Simulation summary

the reaction CH2CCHC* → CHCCHC* + H* on Si-terminated HfSi(210) (axes b < c < a) was studied in harmonic transition-state theory on rev-vdW-DF2 (remark: this method missed its lab check on barriers), where its log10(k$_{1}$/s⁻¹), forward step, T = 200 °C equals 0.1, its log10(k$_{1}$/s⁻¹), forward step, T = 300 °C equals 2.4, its log10(k$_{1}$/s⁻¹), forward step, T = 400 °C equals 4.0 and its common logarithm of the rate constant of the back reaction in s⁻¹ per site, at 300 °C and unit coverages equals 6.9.

the gas-phase dissociative ionization e⁻ + Sc(NH2)(OEt)2 → Sc(OEt)2 + NH2⁺ + 2 e⁻ was studied in PBE0-D3(BJ)//ωB97X-D3(BJ) (remark: not checked against measurements), where its thermochemical threshold at 0 K equals 15.19 eV.

gaseous CF3Br (name: bromotrifluoromethane) was studied in binary-encounter-Bethe (BEB) theory on G0W0 levels//ωB97X-D3(BJ) (remark: not checked against measurements), where its Maxwellian electron-impact ionization rate coefficient at T$_{e}$ = 2 eV equals 8.8e-17 m³/s, its Maxwellian electron-impact ionization rate coefficient at T$_{e}$ = 3 eV equals 9.3e-16 m³/s, its Maxwellian electron-impact ionization rate coefficient at T$_{e}$ = 5 eV equals 7.4e-15 m³/s and its Maxwellian electron-impact ionization rate coefficient at T$_{e}$ = 10 eV equals 4.6e-14 m³/s.

An O atom (bonded to 2 Ga and 2 Zn at 1.91 to 2.16 Å) in amorphous InGaZnO_x (In/Ga/Zn molar ratio 2/1/2) (defect-free, quenched sample 7) was studied in LAK on r²SCAN geometries (remark: such values missed their lab check; a learned potential made the glass), where its ¹⁷O QCC (C_Q) equals 1.68 MHz.

Within ωB97M-V/SMD//B3LYP-D4, the first saddle point on the reaction path for Zn–Se bond rupture by HF in water-solvated Zn(OH)(H$_{2}$O)$_{2}$-SeH (cluster model for ZnSe) (3 further explicit waters, etchant at 1 mol/L, a path on which the metal first binds the new group; at this point: Zn-F forms) is found to have a Wiberg bond index (WBI) for the Zn-Se bond to the departing group of 0.32, an IAO atomic charge at the Zn centre of 1.49 e, an IAO partial charge of the leaving selenium atom of -0.84 e and a Wiberg bond order of the Zn–F bond being formed of 0.06.

Within rev-vdW-DF2, HCl adsorbed on a silicon-terminated CoSi$_{2}$(111) slab precovered with 5.4 nitrogen atoms per nm² (1.12 nm² cell) (remark: the surface itself rearranges; the layer rearranges into a lower form than its reference; an adsorbed state may be short-lived; only a state on top of the layer, and a chemisorbed one may have been missed; may include a further rebuilding of the surface; the layer is metastable) is found to have an adsorbate net charge from Bader charge analysis of -0.08 e, a ΔWF on adsorption of 0.33 eV and a highest-frequency harmonic mode of the adsorbate of 2511 1/cm.

V_O in a-In-Ga-Zn-O (In:Ga:Zn = 2:1:1) (171-atom sample no. 4) was studied in HISS + transition-state theory with r²SCAN prefactors (remark: a learned potential made the glass; not checked against measurements; corrected for the glass's own relaxation), where its log D (base 10, D in cm²/s) for the +2 charge state at 100 °C equals -17.2, its log D (base 10, D in cm²/s) for the +2 charge state at 200 °C equals -13.9, its log D (base 10, D in cm²/s) for the +2 charge state at 300 °C equals -11.8 and its log D (base 10, D in cm²/s) for the +2 charge state at 400 °C equals -10.4.

Within RPBE on r²SCAN geometries, P on Mo's site in amorphous Mo2C (mean over sites) (remark: not checked against measurements; a learned potential made the glass; some hops end in hardly any well; some hops differ from the host atom's; sites were chosen for an easy hop of the host's atom) is found to have a ΔE$_{a}$ vs Mo self-diffusion, vacancy hop (barrier difference − binding) of 0.62 eV.